Calculated properties

At the AMSET without the carriers' screening of phonons (r2SCAN's bands fitted to HSE06's, with spin-orbit coupling) level, ThBiNSe2 in P4/nmm (temperature: 600, bands: hse06, carriers: electrons, doping: 19) shows an AMSET electron drift mobility at T = 600 K of 96 cm²/Vs, a second-best-axis μn at 600 K computed with AMSET of 144 cm²/Vs, a polar optical phonon (POP) fraction of intrinsic electron scattering at 600 K of 93 %, an intrinsic electron–polar-phonon scattering rate at 600 K of 120.1 per ps, an AMSET carrier mobility at an n-type doping level of 10¹⁹ cm⁻³ and T = 600 K of 94 cm²/Vs and an electrical conductivity at an electron concentration of 10¹⁹ cm⁻³ and 600 K (AMSET) of 164 S/cm. According to r2SCAN meta-GGA, Pb2In4Hg2Mn in P2/m (wavelength: 633, thickness: 10) has a yellowness (b*) of 2, a chroma C* of 2, a solar absorptance αs (flat surface) of 23 %, a luminous transmittance in daylight (10 nm film) of 20 %, a spectral width of the hyperbolic region of 0.00 eV and a reflectance contrast between polarisations at 633 nm of 4 points.